{"compound": "a fault with a vector of about [0.44 -0.38 0.5], which began as the Ni-rich antiphase boundary on (2 1 0) with displacement vector 1/2[1 -1 1] in CsCl-type NiAl", "method": "GGA-PBEsol", "remark": "not checked against measurements; it slid to another displacement vector as it relaxed", "antiphase boundary energy (at the chemical potential of elemental Al) [J/m²]": 1.555}
{"compound": "a fault with a vector of about [0.66 -0.34 0.19], which began as the Al-rich antiphase boundary on (1 1 1) with displacement vector 1/2[1 -1 1] in CsCl-type RhAl", "method": "r²SCAN", "remark": "not checked against measurements; it slid to another displacement vector as it relaxed", "antiphase boundary energy (at the chemical potential of elemental Al) [J/m²]": 0.161}
{"compound": "planar fault with fault vector ≈ [0.65 -0.65 0.5] obtained by relaxing the 1/2[1 -1 1](1 1 0) APB in CsCl-type OsAl", "method": "RPBE", "remark": "not checked against measurements; it slid to another displacement vector as it relaxed", "antiphase boundary energy [J/m²]": 0.266}
{"compound": "the Ru-rich antiphase boundary on (1 1 1) with displacement vector 1/2[1 -1 1] in CsCl-type RuAl", "method": "r²SCAN", "remark": "not checked against measurements", "antiphase boundary energy (at the chemical potential of elemental Al) [J/m²]": 2.188}